| crystal | symmetry | observed | theory | formation energy per atom [eV/atom] |
|---|---|---|---|---|
| PbPd₃SbS₂ | R3̄m | - | r2SCAN | -0.4 |
| Rb3Sr2Gd3O8 | R-3m | - | PBE | -2.6 |
| U₃O₈ | P6̄2m | U3O8 (alpha): formation enthalpy = -3574.8 kJ/mol (298 K) | r2SCAN+rVV10 | -3.4 |
| tetragonal perovskite ZrSrO₃ | - | ZrSrO3 (Pnma): formation enthalpy = -1767.3 kJ/mol (298 K) | r2SCAN | -3.6 |
| Cu₃Y₃Sb₄ | I4̄3d | - | PBE | -0.7 |
| PbO₂H₂ | Fdd2 | PbO2H2 (phase not stated): formation enthalpy = -515.9 kJ/mol (298 K, precipitated) | PBE | -1.0 |
| La2ZnCoO6 | R-3 | - | r2SCAN+U | -2.6 |
| Mn₇CuO₁₂ | Im3̄ | - | r2SCAN | -1.9 |